First-principles data

- Rh(100) surface reaction Rh(acac)3* → Rh(CH3C(O)CHC(CH2)O)(acac)2* + H*, acac: acetylacetonate: rev-vdW-DF2 (remark: this method puts whole depositions too far uphill) reaction energy (each species adsorbed separately) -1.94 eV
- cyclo[C(CHO)CHCHCHCH]* → cyclo[C(CO)CHCHCHCH]* + H* on Ir(100): r²SCAN+rVV10//rev-vdW-DF2 (remark: not checked against measurements) reaction energy (each species adsorbed separately) -0.20 eV
- reaction NH* + O* → OH* + N* on Al-terminated Ni2Al3(10-11): optB88-vdW//rev-vdW-DF2 (remark: not checked against measurements) reaction energy (each species adsorbed separately) 0.35 eV
- NH3* + O* → NH2* + OH* on Ru(10-15) (8.9 O/nm² precoverage), lateral cell area: 1.35 nm²: rev-vdW-DF2 (remark: not checked against measurements; the layer rearranges into a higher form than its reference, and a lower one may exist; the search may have missed a lower arrangement of the layer) reaction energy (each species adsorbed separately) 0.02 eV